Relaxed structures from a DFT study of one V atom on free-standing monolayer 1H-MoS2 with Nb in place of one Mo

They can include metastable forms and reference structures, such as a clean host or a free molecule. Learned potentials proposed many of the starting structures, and made any amorphous part.

A slab (Mo26NbS54V, net moment 2 μB), relaxed in r2SCAN+rVV10:
82
Lattice="14.2758 8.2421 0 -14.2758 8.2421 0 0 0 17" pbc="T T F"
S 0.003 1.87 6.244
S -7.935 4.581 6.237
S -4.759 4.574 6.238
S -1.591 4.585 6.239
S 1.593 4.592 6.233
S 4.76 4.579 6.231
S 7.93 4.578 6.229
S -9.515 7.329 6.243
S -6.345 7.321 6.229
S -3.174 7.327 6.227
S -0.001 7.327 6.229
S 3.174 7.333 6.225
S 6.343 7.327 6.227
S 9.509 7.327 6.239
S -11.096 10.075 6.244
S -7.931 10.072 6.232
S -4.764 10.068 6.225
S -1.586 10.071 6.23
S 1.587 10.074 6.232
S 4.763 10.075 6.229
S 7.934 10.076 6.238
S -3.181 12.808 6.233
S 0.001 12.813 6.243
S 3.17 12.817 6.243
S -1.619 15.546 6.244
S -3.171 1.83 6.254
S -12.664 7.311 6.253
Nb -0.01 0.005 7.803
Mo -4.761 2.748 7.802
Mo -1.6 2.771 7.812
Mo 1.615 2.777 7.799
Mo 4.766 2.752 7.795
Mo -9.517 5.494 7.798
Mo -6.345 5.494 7.791
Mo -3.176 5.505 7.791
Mo 0.001 5.503 7.791
Mo 3.178 5.509 7.786
Mo 6.344 5.496 7.785
Mo -7.921 8.241 7.791
Mo -4.76 8.24 7.784
Mo -1.588 8.241 7.785
Mo 1.587 8.243 7.785
Mo 4.759 8.244 7.784
Mo 7.92 8.24 7.791
Mo 11.075 8.242 7.812
Mo -11.079 8.263 7.81
Mo -6.345 10.988 7.785
Mo -3.182 10.977 7.786
Mo -0.001 10.979 7.795
Mo 3.178 10.981 7.791
Mo 6.344 10.989 7.791
Mo -4.766 13.731 7.791
Mo -1.598 13.696 7.799
Mo 1.58 13.705 7.81
S -7.929 4.577 9.35
S 1.6 4.611 9.349
S 4.763 4.588 9.345
S 7.925 4.575 9.344
S -6.338 7.325 9.346
S -3.175 7.334 9.344
S 0 7.333 9.344
S 3.175 7.335 9.343
S 6.336 7.324 9.344
S -7.922 10.075 9.346
S -4.765 10.066 9.343
S -1.593 10.064 9.345
S 1.589 10.065 9.346
S 4.763 10.068 9.346
S -3.194 12.792 9.35
S -3.181 1.836 9.363
S 0.017 1.93 9.411
S 3.188 1.851 9.359
S -4.761 4.585 9.35
S -1.595 4.609 9.354
S -9.492 7.329 9.354
S 9.485 7.318 9.354
S 7.923 10.072 9.351
S -0.01 12.796 9.359
S 3.182 12.797 9.353
S -1.664 15.504 9.412
S 1.653 15.528 9.42
V -0.033 0.019 10.775

A slab (Mo26NbS54V, net moment 2 μB), relaxed in r2SCAN+rVV10:
82
Lattice="14.2758 8.2421 0 -14.2758 8.2421 0 0 0 17" pbc="T T F"
S -7.921 4.58 6.238
S 1.596 4.592 6.241
S 4.756 4.58 6.232
S -12.662 7.31 6.222
S -9.512 7.326 6.236
S -6.344 7.317 6.238
S -3.175 7.321 6.243
S 0.005 7.333 6.233
S 3.178 7.332 6.228
S 6.346 7.326 6.228
S 9.506 7.317 6.234
S -7.937 10.068 6.231
S -4.766 10.065 6.226
S -1.588 10.07 6.228
S 1.591 10.079 6.224
S 4.768 10.076 6.226
S 7.939 10.077 6.244
S -6.352 12.813 6.225
S -3.181 12.807 6.228
S -0.001 12.821 6.233
S 3.183 12.817 6.227
S -1.623 15.543 6.222
S -3.169 1.829 6.283
S 3.164 1.838 6.25
S -0.011 1.88 6.262
S -4.753 4.576 6.257
S -1.585 4.584 6.277
Mo 4.762 2.75 7.792
Mo -1.606 2.768 7.827
Mo 1.605 2.79 7.815
Mo -9.512 5.492 7.791
Mo -6.344 5.494 7.806
Mo -3.18 5.509 7.82
Mo 0.026 5.519 7.802
Mo 3.182 5.51 7.795
Mo 6.344 5.493 7.785
Mo -11.089 8.242 7.799
Mo -7.928 8.238 7.792
Mo -4.763 8.244 7.792
Mo -1.585 8.246 7.792
Mo 4.763 8.246 7.784
Mo 7.924 8.235 7.793
Mo 11.077 8.212 7.808
Mo 1.594 8.254 7.784
Mo -6.35 10.984 7.784
Mo -3.181 10.98 7.784
Mo 0.001 10.987 7.783
Mo 3.181 10.988 7.782
Mo 6.344 10.989 7.792
Mo 9.507 10.991 7.82
Mo -4.77 13.721 7.786
Mo -1.6 13.712 7.793
Mo 1.598 13.718 7.789
Nb -0.01 16.46 7.807
S 4.767 4.583 9.347
S 3.181 7.343 9.345
S 6.339 7.322 9.344
S 0.015 7.358 9.349
S -7.929 10.072 9.345
S -4.766 10.075 9.344
S -1.586 10.078 9.341
S 1.591 10.082 9.339
S 4.758 10.073 9.344
S -6.353 12.811 9.341
S -3.186 12.799 9.345
S 0.002 12.811 9.341
S 3.182 12.809 9.345
S 0.023 1.851 9.396
S -4.766 4.585 9.373
S 1.61 4.614 9.366
S -1.567 4.677 9.417
S -9.507 7.322 9.351
S -6.347 7.331 9.353
S 9.488 7.295 9.353
S -3.179 7.355 9.356
S 11.036 10.011 9.415
S -11.086 10.076 9.352
S 7.908 10.065 9.356
S 6.34 12.818 9.353
S -1.628 15.522 9.38
S 1.627 15.532 9.372
V -1.647 2.786 10.778

A slab (Mo26NbS54V, net moment 2 μB), relaxed in r2SCAN+rVV10:
82
Lattice="14.2758 8.2421 0 -14.2758 8.2421 0 0 0 17" pbc="T T F"
S -0.001 1.867 6.184
S -7.936 4.582 6.203
S -4.765 4.58 6.195
S -1.593 4.586 6.191
S 1.591 4.584 6.193
S 4.763 4.576 6.199
S 7.935 4.58 6.208
S -12.649 7.306 6.22
S -9.51 7.332 6.216
S -6.344 7.328 6.199
S -3.178 7.328 6.19
S -0.002 7.326 6.188
S 3.175 7.325 6.189
S 6.341 7.324 6.197
S 9.504 7.328 6.213
S 12.645 7.305 6.22
S -11.096 10.068 6.216
S -7.927 10.074 6.206
S -4.759 10.077 6.204
S -1.595 10.069 6.198
S 1.592 10.067 6.195
S 4.758 10.074 6.198
S 7.924 10.073 6.2
S 11.094 10.073 6.209
S -3.172 12.819 6.226
S -0.003 12.816 6.24
S 3.173 12.817 6.218
Mo -3.177 5.502 7.749
Mo -0.001 5.499 7.747
Mo -1.591 8.235 7.749
Mo 1.589 8.234 7.747
Nb -0.004 0.02 7.769
Mo -4.769 2.754 7.757
Mo -1.599 2.769 7.758
Mo 1.596 2.767 7.76
Mo 4.765 2.752 7.763
Mo -9.511 5.494 7.77
Mo -6.345 5.497 7.755
Mo 3.175 5.5 7.75
Mo 6.342 5.495 7.757
Mo 9.51 5.495 7.774
Mo -7.918 8.242 7.766
Mo -4.758 8.242 7.755
Mo 4.755 8.24 7.752
Mo 7.914 8.242 7.761
Mo -11.068 8.254 7.788
Mo 11.061 8.259 7.779
Mo -6.344 10.989 7.763
Mo -3.178 10.981 7.77
Mo 0.001 10.954 7.75
Mo 3.178 10.979 7.763
Mo 6.342 10.989 7.757
Mo -1.602 13.714 7.791
Mo 1.603 13.709 7.786
S -3.188 1.86 9.316
S -0.003 1.895 9.339
S 3.183 1.858 9.322
S -7.922 4.575 9.317
S -4.76 4.586 9.31
S -1.592 4.597 9.308
S 1.588 4.597 9.31
S 4.757 4.587 9.313
S 7.92 4.577 9.322
S -9.483 7.326 9.331
S -6.333 7.323 9.316
S -3.173 7.324 9.309
S -0.001 7.323 9.303
S 3.171 7.325 9.307
S 6.331 7.325 9.314
S 9.479 7.331 9.328
S -1.589 10.049 9.313
S 1.592 10.048 9.311
S -7.925 10.077 9.321
S -4.763 10.065 9.32
S 4.762 10.064 9.314
S 7.922 10.077 9.315
S -3.193 12.803 9.34
S 3.196 12.799 9.333
S -12.643 7.321 9.36
S 12.626 7.339 9.364
S 0.008 12.764 9.37
V -0.027 14.652 10.816

A slab (Mo26NbS54V), relaxed in r2SCAN+rVV10:
82
Lattice="14.2758 8.2421 0 -14.2758 8.2421 0 0 0 17" pbc="T T F"
S 0.032 1.859 6.243
S -1.595 15.526 6.242
S 3.174 1.837 6.29
S -7.907 4.565 6.315
S -1.609 4.63 6.256
S 1.6 4.578 6.278
S 4.763 4.575 6.278
S -12.647 7.301 6.26
S -9.5 7.315 6.291
S -6.331 7.298 6.302
S -3.176 7.32 6.294
S 0.009 7.339 6.274
S 3.184 7.332 6.282
S 6.348 7.332 6.293
S 9.461 7.319 6.256
S -7.928 10.06 6.283
S -4.758 10.06 6.282
S -1.581 10.071 6.279
S 1.599 10.077 6.283
S 4.789 10.076 6.302
S -6.352 12.806 6.274
S -3.165 12.808 6.278
S -0.004 12.816 6.29
S 3.191 12.811 6.291
S -3.192 1.842 6.361
S -4.743 4.489 6.401
S 8.016 10.105 6.401
Mo -1.533 2.774 7.783
Mo 1.597 2.765 7.848
Mo 0.009 5.506 7.823
Mo 3.181 5.5 7.836
Mo 6.345 5.487 7.837
Nb -14.263 8.234 7.832
Mo -11.083 8.241 7.842
Mo -7.92 8.234 7.847
Mo -1.58 8.245 7.837
Mo 1.593 8.245 7.837
Mo 11.107 8.182 7.783
Mo -9.51 10.987 7.839
Mo -6.344 10.981 7.836
Mo -3.173 10.979 7.836
Mo 0.005 10.984 7.839
Mo 3.184 10.983 7.847
Mo -4.765 13.722 7.822
Mo -1.597 13.718 7.848
Mo 1.597 13.719 7.842
Mo -9.506 5.488 7.856
Mo -6.342 5.489 7.883
Mo -3.163 5.511 7.873
Mo -4.753 8.239 7.85
Mo 4.763 8.238 7.85
Mo 7.921 8.225 7.872
Mo 6.35 10.989 7.883
Mo -4.685 2.704 8.052
S -7.936 4.581 9.436
S -1.57 4.582 9.378
S 1.596 4.603 9.39
S 4.762 4.575 9.394
S -12.651 7.304 9.415
S -9.507 7.327 9.404
S -6.34 7.339 9.417
S 0.008 7.327 9.39
S 3.172 7.325 9.397
S 6.33 7.301 9.412
S 9.522 7.31 9.378
S -3.158 7.351 9.413
S -11.091 10.074 9.393
S -7.925 10.071 9.396
S -4.758 10.074 9.397
S -1.582 10.072 9.394
S 1.591 10.069 9.397
S 4.75 10.062 9.417
S -6.342 12.813 9.39
S -3.189 12.8 9.39
S 0.005 12.809 9.393
S 3.177 12.811 9.404
S -0.002 1.85 9.485
S -4.745 4.654 9.459
S 12.671 7.318 9.484
S 7.872 10.023 9.459
V -2.294 1.324 9.71
S -3.822 2.206 10.758

A slab (Mo26NbS54V, net moment 2 μB), relaxed in r2SCAN+rVV10:
82
Lattice="14.2758 8.2421 0 -14.2758 8.2421 0 0 0 17" pbc="T T F"
S -1.591 4.817 6.841
S -12.452 7.189 6.806
S 9.308 7.21 6.841
S -7.895 4.557 6.942
S -4.749 4.593 6.948
S 1.575 4.598 6.948
S 4.723 4.561 6.943
S -9.429 7.291 6.935
S -6.317 7.325 6.937
S 3.147 7.33 6.937
S 6.268 7.295 6.936
S -3.184 7.408 6.936
S 0.01 7.408 6.937
S 4.773 10.049 6.937
S -7.944 10.051 6.939
S -4.775 10.093 6.937
S -1.589 10.113 6.943
S 1.599 10.095 6.939
S 7.923 10.057 6.948
S -6.411 12.771 6.937
S -3.195 12.821 6.948
S 3.246 12.762 6.935
S -3.174 1.832 6.971
S -0.031 1.875 6.976
S 12.636 7.331 6.976
S -11.097 10.052 6.951
S 0.021 12.825 6.951
V -1.595 0.92 8.5
Mo -4.786 2.763 8.5
Mo 1.613 2.767 8.5
Mo -1.599 3.203 8.5
Mo 9.428 5.446 8.5
Mo -9.465 5.464 8.5
Mo -6.322 5.499 8.5
Mo 3.149 5.505 8.5
Mo 6.296 5.467 8.5
Mo -3.177 5.595 8.5
Mo -0.003 5.596 8.501
Nb -13.871 8.008 8.5
Mo 10.702 8.025 8.5
Mo -10.993 8.193 8.5
Mo -7.89 8.223 8.5
Mo 4.724 8.226 8.501
Mo 7.841 8.195 8.5
Mo -4.763 8.279 8.501
Mo -1.587 8.297 8.501
Mo 1.59 8.28 8.501
Mo -9.526 10.97 8.5
Mo -6.377 10.966 8.5
Mo -3.194 11.003 8.5
Mo 0.012 11.006 8.5
Mo 3.209 10.962 8.501
Mo 6.352 10.966 8.5
Mo -1.59 13.703 8.5
Mo 1.684 13.665 8.5
S -3.174 1.832 10.029
S -0.031 1.874 10.024
S 12.636 7.331 10.024
S -11.097 10.052 10.049
S 0.021 12.825 10.05
S -7.895 4.557 10.059
S -4.749 4.593 10.053
S 1.575 4.597 10.053
S 4.723 4.561 10.058
S -9.43 7.291 10.066
S -6.317 7.325 10.064
S 3.147 7.33 10.064
S 6.268 7.295 10.065
S -3.184 7.408 10.065
S 0.01 7.408 10.064
S 4.773 10.049 10.064
S -7.944 10.051 10.062
S -4.775 10.093 10.064
S -1.589 10.113 10.058
S 1.599 10.095 10.062
S 7.923 10.057 10.053
S -6.411 12.771 10.064
S -3.195 12.821 10.053
S 3.246 12.762 10.066
S -1.591 4.817 10.159
S -12.453 7.189 10.194
S 9.308 7.21 10.159

A slab (Mo26NbS54V, net moment 2 μB), relaxed in r2SCAN+rVV10:
82
Lattice="14.2758 8.2421 0 -14.2758 8.2421 0 0 0 17" pbc="T T F"
S -0.007 1.843 6.32
S 3.166 1.832 6.305
S -4.766 4.579 6.278
S -1.594 4.574 6.292
S 1.58 4.575 6.292
S 4.753 4.579 6.278
S 7.931 4.581 6.285
S -9.511 7.325 6.293
S -6.342 7.326 6.274
S -3.176 7.324 6.277
S -0.007 7.321 6.284
S 3.162 7.324 6.277
S 6.329 7.326 6.274
S 9.498 7.325 6.293
S -7.931 10.076 6.281
S -4.757 10.077 6.285
S -1.593 10.07 6.296
S 1.58 10.07 6.296
S 4.744 10.077 6.284
S 7.918 10.075 6.281
S 11.096 10.074 6.304
S -3.164 12.824 6.323
S 3.151 12.824 6.323
S 6.331 12.823 6.285
S -1.619 15.548 6.348
S 1.606 15.548 6.348
S -0.007 12.822 6.364
Mo 4.763 2.754 7.842
Mo -6.349 5.496 7.834
Mo -3.182 5.499 7.838
Mo -0.007 5.496 7.846
Mo 3.169 5.499 7.838
Mo 6.335 5.496 7.834
Mo -7.916 8.242 7.839
Mo -4.76 8.24 7.835
Mo -1.596 8.232 7.842
Mo 1.582 8.232 7.842
Mo 4.747 8.24 7.835
Mo 7.903 8.241 7.838
Mo -6.348 10.989 7.839
Mo 6.335 10.989 7.839
Mo 9.5 10.996 7.842
Nb -0.007 0.006 7.93
Mo -1.605 2.765 7.869
Mo 1.592 2.765 7.869
Mo -9.513 5.492 7.857
Mo 9.5 5.492 7.857
Mo -11.054 8.256 7.87
Mo 11.04 8.256 7.87
Mo -3.184 10.979 7.86
Mo -0.007 10.951 7.863
Mo 3.171 10.979 7.859
Mo -1.614 13.712 7.913
Mo 1.6 13.712 7.912
S -3.209 1.86 9.413
S 3.195 1.86 9.413
S -7.923 4.574 9.4
S -4.77 4.586 9.394
S -1.602 4.601 9.408
S 1.589 4.602 9.408
S 4.757 4.586 9.394
S 7.909 4.574 9.4
S -9.468 7.328 9.413
S -6.337 7.323 9.393
S -3.183 7.322 9.396
S -0.007 7.322 9.399
S 3.17 7.323 9.396
S 6.323 7.323 9.393
S 9.454 7.328 9.412
S -1.604 10.041 9.412
S 1.591 10.041 9.412
S -7.926 10.075 9.396
S -4.774 10.061 9.401
S 4.761 10.062 9.401
S 7.913 10.075 9.395
S -3.218 12.793 9.437
S 3.205 12.793 9.437
S -0.007 1.91 9.463
S 12.547 7.35 9.498
S -12.56 7.35 9.495
S -0.007 12.741 9.491
V -0.004 14.702 10.726

A slab (Mo26NbS54V), relaxed in r2SCAN+rVV10:
82
Lattice="14.2758 8.2421 0 -14.2758 8.2421 0 0 0 17" pbc="T T F"
S -0.012 1.919 6.195
S -12.619 7.286 6.215
S -3.222 12.812 6.241
S 0.035 12.789 6.241
S -7.922 4.573 6.277
S -4.752 4.559 6.28
S -1.594 4.587 6.264
S 1.6 4.602 6.251
S 4.771 4.579 6.269
S 7.935 4.585 6.281
S -9.506 7.33 6.274
S -6.339 7.317 6.27
S -3.172 7.323 6.263
S 0.006 7.328 6.257
S 3.186 7.33 6.264
S 6.365 7.326 6.284
S 12.628 7.299 6.266
S -11.091 10.065 6.264
S -7.923 10.068 6.268
S -4.765 10.065 6.262
S -1.578 10.07 6.259
S 1.587 10.066 6.267
S 4.772 10.069 6.274
S 7.944 10.063 6.291
S 3.194 12.806 6.264
S 9.577 7.353 6.359
S 11.108 9.994 6.351
Nb -14.246 8.255 7.714
Mo -1.588 2.767 7.83
Mo 1.6 2.77 7.797
Mo -9.511 5.492 7.83
Mo -6.337 5.491 7.831
Mo -3.168 5.499 7.827
Mo 0.005 5.501 7.813
Mo 3.179 5.5 7.819
Mo 6.348 5.49 7.836
Mo -11.091 8.245 7.829
Mo -7.919 8.238 7.829
Mo -4.755 8.24 7.823
Mo -1.582 8.239 7.816
Mo 1.593 8.236 7.82
Mo 4.765 8.239 7.831
Mo -9.51 10.986 7.822
Mo -6.342 10.984 7.826
Mo -3.174 10.98 7.808
Mo 0 10.975 7.825
Mo 3.179 10.982 7.826
Mo 6.351 10.986 7.838
Mo -1.559 13.679 7.756
Mo 1.608 13.709 7.813
Mo 7.929 8.242 7.858
Mo 9.517 10.984 7.852
Mo -4.762 13.729 7.852
Mo 11.163 8.204 7.98
S 0.009 1.848 9.354
S 3.171 1.846 9.368
S -3.155 1.885 9.415
S -7.925 4.58 9.389
S -4.751 4.587 9.392
S -1.577 4.597 9.382
S 1.591 4.583 9.369
S 4.756 4.574 9.381
S -9.504 7.327 9.384
S -6.334 7.324 9.385
S -3.166 7.329 9.378
S 0.004 7.324 9.373
S 3.175 7.322 9.381
S 6.335 7.317 9.399
S 9.472 7.292 9.428
S -7.926 10.07 9.383
S -4.751 10.072 9.378
S -1.595 10.06 9.37
S 1.591 10.058 9.377
S 4.76 10.069 9.388
S 7.927 10.077 9.41
S -6.352 12.804 9.396
S -3.147 12.821 9.357
S 0.03 12.806 9.433
S 3.183 12.809 9.383
S 1.592 15.531 9.443
V -0.709 15.035 9.733
S 12.057 7.661 10.805

A slab (Mo26NbS54V), relaxed in r2SCAN+rVV10:
82
Lattice="14.2758 8.2421 0 -14.2758 8.2421 0 0 0 17" pbc="T T F"
S 1.839 15.338 6.407
S 12.546 7.28 6.529
S -0.045 12.717 6.522
S 3.3 12.662 6.502
S -9.482 7.313 6.633
S -1.665 10.041 6.597
S 1.589 9.997 6.562
S 4.847 9.981 6.59
S -3.241 12.79 6.624
S 6.407 12.775 6.612
S -4.745 4.554 6.699
S 7.893 4.559 6.717
S -6.378 7.328 6.669
S -3.222 7.329 6.653
S -0.038 7.308 6.673
S 3.192 7.287 6.663
S 6.381 7.256 6.692
S 9.527 7.329 6.715
S 8.004 10.034 6.69
S -4.849 10.08 6.665
S -3.078 1.879 6.837
S -1.582 4.543 6.838
S 4.715 4.506 6.782
S 1.533 4.609 6.8
S -8.054 10.094 6.755
S 2.97 1.87 6.93
S 0.02 1.667 7.425
V 0.15 15.776 7.773
Mo 1.674 13.503 8.017
Mo -0.021 10.93 8.104
Mo 3.227 10.889 8.101
Mo -1.602 13.672 8.127
Mo 4.795 13.662 8.141
Mo -6.353 5.48 8.215
Mo -11.08 8.058 8.245
Mo -7.962 8.218 8.246
Mo 1.583 8.246 8.183
Mo 4.794 8.216 8.203
Mo -4.801 8.257 8.217
Mo -1.632 8.267 8.196
Mo 6.373 10.949 8.184
Mo -3.219 10.98 8.19
Mo -4.759 13.718 8.246
Mo -4.758 2.747 8.301
Mo 3.173 5.548 8.303
Mo 6.331 5.464 8.292
Mo -3.223 5.561 8.263
Mo -0.024 5.6 8.342
Mo 7.942 8.209 8.261
Mo 11.092 8.26 8.283
Mo -6.398 10.976 8.271
Mo 4.665 2.713 8.373
Mo -1.661 2.882 8.572
Mo 1.534 3.061 8.593
Nb 0.63 0.75 9.628
S 0.02 12.735 9.629
S 4.777 10.048 9.725
S -1.599 10.098 9.72
S 1.593 10.083 9.68
S 3.22 12.669 9.651
S 6.337 12.775 9.738
S 1.751 15.153 9.735
S -1.422 15.615 9.689
S -4.805 4.612 9.816
S -9.492 7.2 9.779
S -6.364 7.311 9.779
S 6.343 7.316 9.812
S 9.529 7.293 9.823
S -3.22 7.408 9.785
S 3.19 7.42 9.783
S -0.028 7.474 9.798
S -7.97 10.029 9.848
S -4.78 10.075 9.784
S 7.899 10.056 9.803
S -6.338 12.803 9.826
S -3.139 12.805 9.755
S 4.74 4.581 9.876
S -1.709 4.848 9.922
S 11.002 10.044 9.938
S 1.615 4.919 9.995
S -11.281 9.888 9.985
S -0.172 2.683 10.593

A slab (Mo26NbS54V), relaxed in r2SCAN+rVV10:
82
Lattice="14.2758 8.2421 0 -14.2758 8.2421 0 0 0 17" pbc="T T F"
S 12.115 7.09 6.463
S -3.175 1.89 6.913
S -3.186 7.339 6.948
S -0.01 7.35 6.949
S 9.324 7.276 6.917
S -1.618 10.098 6.928
S 1.575 10.105 6.934
S -3.362 12.691 6.881
S 0.046 12.948 6.928
S 7.811 4.517 7.012
S -4.767 4.578 6.96
S -1.569 4.568 6.998
S 1.58 4.614 7.011
S -6.343 7.315 7.022
S 3.157 7.323 6.989
S 6.278 7.271 6.995
S -4.849 10.042 6.999
S 7.904 10.047 6.957
S 4.764 10.056 6.965
S 3.239 12.833 7.008
S 6.37 12.804 6.999
S 4.702 4.505 7.088
S -9.415 7.301 7.08
S -8.011 10.054 7.112
S -12.411 7.333 7.152
S 0.034 1.656 7.331
S -11.165 10.024 7.267
V -0.317 15.796 7.538
Mo 11.009 8.235 8.336
Mo -1.782 13.67 8.339
Mo 9.434 5.449 8.498
Mo -3.178 5.515 8.508
Mo -4.748 8.225 8.549
Mo 4.738 8.241 8.54
Mo 7.869 8.216 8.524
Mo -1.598 8.274 8.492
Mo 1.561 8.282 8.508
Mo -3.23 10.963 8.509
Mo -0.027 11.038 8.466
Mo 3.182 10.971 8.513
Mo 6.355 10.962 8.531
Mo 9.506 10.966 8.498
Mo -1.649 2.77 8.605
Mo -9.43 5.447 8.613
Mo -6.316 5.464 8.555
Mo 3.143 5.534 8.595
Mo 6.289 5.476 8.598
Mo -0.005 5.559 8.551
Mo -7.863 8.207 8.649
Mo -6.389 10.967 8.607
Mo 1.704 13.708 8.61
Mo 4.715 2.73 8.711
Mo 1.508 2.963 8.72
Mo -10.847 8.091 8.804
Nb -13.465 8.631 9.452
S -1.418 15.639 9.582
S 9.532 7.318 10.004
S 11.056 9.993 10.037
S -1.588 10.111 10.038
S 1.536 10.121 10.044
S -3.223 12.818 10.04
S -0.117 12.879 9.986
S -4.725 4.542 10.076
S 7.906 4.581 10.132
S -1.641 4.665 10.085
S -6.248 7.275 10.146
S -3.143 7.339 10.075
S 6.313 7.333 10.12
S -0.028 7.407 10.074
S 3.137 7.4 10.103
S 7.936 10.045 10.077
S -4.756 10.052 10.116
S 4.756 10.061 10.086
S 3.242 12.699 10.13
S 6.421 12.743 10.132
S 4.714 4.612 10.196
S 1.558 4.783 10.214
S -7.922 10.056 10.217
S 3.046 1.805 10.262
S -9.27 7.199 10.295
S -0.122 2.272 10.49
S 2.033 15.225 10.537

A slab (Mo26NbS54V, net moment 2 μB), relaxed in r2SCAN+rVV10:
82
Lattice="14.2758 8.2421 0 -14.2758 8.2421 0 0 0 17" pbc="T T F"
S 12.67 7.577 6.79
S -3.469 12.658 6.812
S 0.287 12.693 6.793
S 3.166 1.832 6.915
S -3.19 1.884 6.938
S 0.019 1.94 6.905
S -7.899 4.563 6.913
S -4.749 4.596 6.914
S -1.589 4.619 6.912
S 1.584 4.617 6.911
S 4.726 4.572 6.911
S 7.838 4.563 6.926
S -9.503 7.322 6.911
S -6.358 7.307 6.909
S -3.168 7.34 6.917
S -0.002 7.348 6.919
S 3.184 7.329 6.914
S 6.341 7.324 6.92
S -4.823 10.01 6.922
S 1.627 10.038 6.935
S -7.962 10.057 6.91
S 4.788 10.059 6.913
S 7.94 10.068 6.921
S 3.27 12.797 6.927
S 1.629 15.54 6.935
S 9.509 7.319 6.957
S -1.593 10.101 6.96
V -1.604 13.686 7.455
Nb -0.002 0.089 8.486
Mo 4.74 2.741 8.472
Mo -4.768 2.78 8.48
Mo -1.59 2.814 8.48
Mo 1.609 2.799 8.474
Mo -9.461 5.49 8.476
Mo -6.334 5.49 8.473
Mo -3.169 5.519 8.476
Mo -0.004 5.524 8.476
Mo 3.165 5.508 8.473
Mo 6.289 5.488 8.477
Mo 9.419 5.454 8.492
Mo -11.076 8.244 8.477
Mo -7.935 8.23 8.472
Mo -4.786 8.208 8.475
Mo 1.606 8.226 8.48
Mo 4.768 8.239 8.478
Mo 7.923 8.239 8.485
Mo -1.586 8.257 8.482
Mo 11.096 8.3 8.498
Mo -3.272 10.941 8.489
Mo -6.401 10.959 8.477
Mo 0.069 10.99 8.497
Mo 3.228 10.964 8.482
Mo 6.363 10.978 8.478
Mo 1.687 13.68 8.49
Mo -1.613 13.684 9.515
S 3.168 1.836 10.032
S -3.193 1.903 10.034
S -7.896 4.566 10.037
S -4.751 4.602 10.038
S -1.588 4.624 10.042
S 1.586 4.617 10.036
S 4.722 4.57 10.036
S 7.821 4.556 10.037
S -12.636 7.306 10.034
S -9.499 7.324 10.037
S -6.36 7.306 10.037
S -3.173 7.337 10.036
S 0 7.342 10.039
S 3.186 7.323 10.039
S 6.335 7.32 10.039
S 9.497 7.322 10.03
S -4.836 9.997 10.037
S 1.639 10.026 10.037
S -7.967 10.054 10.037
S -1.596 10.088 10.021
S 4.792 10.057 10.045
S 7.938 10.074 10.04
S 3.285 12.798 10.038
S 0.027 1.952 10.054
S 12.684 7.632 10.21
S -3.518 12.627 10.177
S 0.329 12.677 10.208

A slab (Mo26NbS54V), relaxed in r2SCAN+rVV10:
82
Lattice="14.2758 8.2421 0 -14.2758 8.2421 0 0 0 17" pbc="T T F"
S -2.149 15.237 6.464
S 9.318 7.263 6.934
S -3.321 12.671 6.934
S -3.169 1.902 6.951
S -4.768 4.586 7.008
S -3.191 7.345 7.018
S -0.004 7.345 7.039
S 4.771 10.038 7.018
S 7.905 10.041 6.996
S -1.622 10.057 6.996
S 1.593 10.052 7.009
S 0.068 12.779 6.951
S 6.365 12.798 7.039
S -1.572 4.621 7.059
S 1.604 4.654 7.107
S -9.438 7.295 7.107
S -6.349 7.319 7.071
S 3.17 7.317 7.071
S 6.279 7.259 7.053
S -4.844 10.041 7.053
S -6.449 12.755 7.063
S 3.222 12.802 7.059
S 4.708 4.505 7.163
S -8.015 10.057 7.163
S 0.081 1.919 7.284
S -12.568 7.343 7.284
S -11.175 10.026 7.332
V -0.473 16.205 7.44
Mo 10.997 8.213 8.34
Mo -1.659 13.649 8.34
Mo -0.021 10.981 8.533
Mo 9.505 10.966 8.533
Mo -4.816 13.698 8.534
Mo -1.649 2.82 8.642
Mo -6.327 5.465 8.6
Mo -3.191 5.526 8.572
Mo -0.004 5.572 8.644
Mo -4.759 8.231 8.61
Mo 4.754 8.238 8.61
Mo 7.88 8.208 8.565
Mo -1.603 8.261 8.575
Mo 1.575 8.263 8.6
Mo 3.195 10.948 8.572
Mo -3.222 10.953 8.565
Mo 6.358 10.956 8.575
Mo 1.624 13.637 8.642
Mo 4.829 13.685 8.644
Mo 3.167 5.547 8.689
Mo 6.309 5.467 8.66
Mo -7.882 8.202 8.689
Mo -6.381 10.963 8.66
Mo 1.551 3.016 8.823
Mo -10.883 8.068 8.823
Mo -9.558 10.96 8.772
Nb -13.461 8.706 9.456
S -1.368 15.688 9.552
S 9.553 7.316 10.042
S -3.158 12.848 10.042
S -4.743 4.533 10.123
S -3.167 7.338 10.147
S 7.946 10.04 10.116
S 11.063 9.978 10.051
S -1.602 10.094 10.116
S 1.56 10.101 10.123
S 4.777 10.063 10.147
S -0.098 12.824 10.051
S -1.66 4.674 10.156
S -6.271 7.273 10.193
S 6.341 7.327 10.177
S -0.031 7.409 10.169
S 3.168 7.407 10.194
S -4.754 10.06 10.176
S 3.224 12.7 10.156
S 6.406 12.744 10.168
S -6.332 12.822 10.18
S 4.744 4.597 10.268
S 1.579 4.822 10.321
S -9.305 7.189 10.321
S -11.219 10.001 10.326
S -7.917 10.043 10.268
S -0.111 2.314 10.536
S 1.954 15.222 10.536
